DFT results

When La4Au2Ag3 (space group P-3m1, #164) is calculated with DFT (r2SCAN), the density of states within about 0.2 eV of the Fermi energy is 0.737 states/eV per atom.
We ran DFT (r2SCAN) on a (10-10) film of MgYAl (roughly 9 angstroms thick) and found that its density of states within about 0.2 eV of the Fermi energy is 0.939 states/eV per atom.
We ran DFT (r2SCAN) on the (001) surface of Ir2NiO6 (space group P42/mnm) (9.2 Å film) and found that its density of states within about 0.2 eV of the Fermi energy is 0.434 states/eV per atom, its spin polarization near the Fermi level is 55.39 % and its maximum local spin moment is 1.411 μB.
When a (010)-oriented FePd5 surface (space group Cmmm, #65) (d_slab = 22.9 Å) is calculated with DFT (PBEsol), the density of states within about 0.2 eV of the Fermi energy is 0.944 states/eV per atom, the spin polarization near the Fermi level is -30.24 % and the maximum local spin moment is 3.355 μB.
We ran DFT (PBEsol) on a (001)-oriented LaZn2In surface (space group Pmma, #51) (d_slab = 23.0 Å) and found that its density of states within about 0.2 eV of the Fermi energy is 0.438 states/eV per atom.
We ran hybrid DFT (HSE06) on CSi7 (space group C2/m, #12) and found that its density of states within about 0.2 eV of the Fermi energy is 0.299 states/eV per atom.
We ran BEEF-vdW on the (11-20) surface of Hf2Ta2C3 (space group R3m) (6.4 Å film) and found that its density of states within about 0.2 eV of the Fermi energy is 0.591 states/eV per atom.
We ran DFT (r2SCAN) on a (001) film of Ag2In (approximately 12 Å in thickness, {0001}-oriented in the parent hexagonal frame, gold in place of the outermost indium) (remark: doubtful) and found that its density of states within about 0.2 eV of the Fermi energy is 0.365 states/eV per atom.
When a (001)-oriented ScCo4Sn2Ge4 surface (space group I-42m, #121) (d_slab = 12.4 Å) is calculated with MS0, the density of states within about 0.2 eV of the Fermi energy is 0.538 states/eV per atom.
When a (110)-oriented ScPd6Ga2 surface (space group C2/m, #12) (d_slab = 7.7 Å) is calculated with TM, the density of states within about 0.2 eV of the Fermi energy is 0.529 states/eV per atom.
We ran hybrid DFT (HSE06) on a (0001)-oriented Rh2Au3Zn4 surface (space group P-3m1, #164) (d_slab = 8.2 Å) and found that its density of states within about 0.2 eV of the Fermi energy is 0.386 states/eV per atom.
We ran DFT (PBEsol) on the (001) surface of CaMn4Ge6 (space group I-42m) (13.1 Å film) and found that its density of states within about 0.2 eV of the Fermi energy is 0.499 states/eV per atom, its spin polarization near the Fermi level is -51.46 % and its maximum local spin moment is 2.238 μB.
We ran hybrid DFT (HSE06) on PdAu2In (space group I-4m2, #119) and found that its density of states within about 0.2 eV of the Fermi energy is 0.311 states/eV per atom and its average Fermi velocity is 11.01 10⁵ m/s.
We ran DFT (PBEsol) on PdPtGe (space group P4/nmm, #129) and found that its density of states within about 0.2 eV of the Fermi energy is 0.149 states/eV per atom.
We ran DFT (PBEsol) on a (11-20)-oriented CoCuSn2 surface (space group P-6m2, #187) (d_slab = 10.0 Å) and found that its density of states within about 0.2 eV of the Fermi energy is 0.777 states/eV per atom, its spin polarization near the Fermi level is -10.01 % and its maximum local spin moment is 0.982 μB.
When a (100) film of CoSe2 (~9 Å thick, outermost Se replaced by Te) is calculated with DFT (r2SCAN), the density of states within about 0.2 eV of the Fermi energy is 0.588 states/eV per atom.